First-principles data

We ran r²SCANh on orthorhombic BiRhHf₁₅Ti₇O₄₈ (Cmm2) and found that its volume is 11.8 Å³/atom.

We ran the study of a defect (r²SCAN, against HSE06's band edges, with one trapped carrier's self-interaction removed) on a N-on-O substitution (N_O) in hexagonal CaSO₃ (P6₃) and found that its defect's formation energy in mid-gap, under the growth that favours it is 0.52 eV.

When orthorhombic CdIn₃GeN₅ (C222₁) (start: HSE06) is calculated with G0W0 from HSE06, the least direct gap by G0W0 from HSE06 is 1.23 eV and the excess of the least direct gap over the band gap by G0W0 from HSE06 is 0.00 eV.

When triclinic CdPd₇BrF₁₅ (110) (P1) is calculated with DFT-r2SCAN (remark: may be polar), the surface energy is 0.58 J/m2.

When orthorhombic K₁₂SiTe₃F₁₀ (Cmmm) is calculated with DFT-HSE06, the magnetic moment is 0.00 μB/atom.

When the (530) surface of LaCo2Al3 (Cmcm) is calculated with DFT-r2SCAN, the work function is 3.44 eV.

We ran DFT-r2SCAN on hexagonal Sr₃La₂Pb₃ (10-12) (P6₃/mcm) and found that its surface energy is 0.65 J/m2.

We ran DFT-r2SCAN on monoclinic ScTi₃Sn₇SbO₁₆ (P2₁) and found that its density is 5.28 g/cm³, its energy above competing phases is 43 meV/atom and its cohesive energy is 5.40 eV/atom.

We ran DFT-r2SCAN on hexagonal Mn₄GaAlC₂ (P-6m2) and found that its density is 6.25 g/cm³, its energy above competing phases is 0 meV/atom, its cohesive energy is 4.51 eV/atom and its states at Fermi level is 0.36 per eV per atom.

When tetragonal Ta₉Au₂ (001) (I4/mmm) is calculated with DFT-r2SCAN, the surface energy is 2.01 J/m2.

We ran DFT-r2SCAN on Cs11NaMg2Ge16 (P21) and found that its magnetic moment is 0.00 μB/atom.

When the (01-12) surface of Sc3MgCu8 (P3m1) is calculated with DFT-r2SCAN, the surface energy is 1.58 J/m2.

We ran DFT-r2SCAN on orthorhombic TaGaB (Cmcm) and found that its volume is 12.5 Å³/atom.

When trigonal Ca₄Fe₁₄O₂₅ (01-12) (P321) is calculated with r²SCAN+U, the ionization potential is 4.58 eV.

We ran DFT-r2SCAN on Pb2Ir2O7 (Fd-3m) and found that its bulk modulus is 173 GPa.

We ran DFT-r2SCAN on trigonal Ba₂SF₂ (P-3m1) and found that its magnetic moment is 0.00 μB/atom.

We ran r²SCAN+rVV10 on orthorhombic Al₅Sb₃Te₃ (I2₁2₁2₁) and found that its magnetic moment is 0.00 μB/atom.

We ran DFT-HSE06 on cubic Fe₂TiO₄ (Fd-3m) and found that its computed least direct gap is 2.93 eV, its density is 4.81 g/cm³ and its energy above competing phases is 12 meV/atom. Measurements on it find a band gap of 2.12 eV and a density of 4.776 g/cm³ (ulvospinel).

We ran DFT (LDA) on Ru3Zn (Pmma) and found that its shear modulus is 121 GPa and its Young's modulus is 317 GPa.

We ran DFT-r2SCAN on ThCr2Si2-type LuIr₂Si₂ and found that its bulk modulus is 197 GPa.

We ran r²SCAN+rVV10 on orthorhombic YPdSb (Pnma) and found that its computed band gap is 0.00 eV.

When monoclinic Cd₅(SH)S₄Cl (Pm) is calculated with HSE06+D3, the magnetic moment is 0.00 μB/atom.

When orthorhombic InBrCl₂ (111) (Cccm) is calculated with r²SCAN+rVV10, the semilocal ionisation energy is 8.30 eV and the semilocal electron affinity is 4.75 eV.

We ran DFT-HSE06 on tetragonal AlSbO₄ (P-42₁m) and found that its computed least direct gap is 3.72 eV and its computed band gap with spin-orbit coupling is 3.73 eV.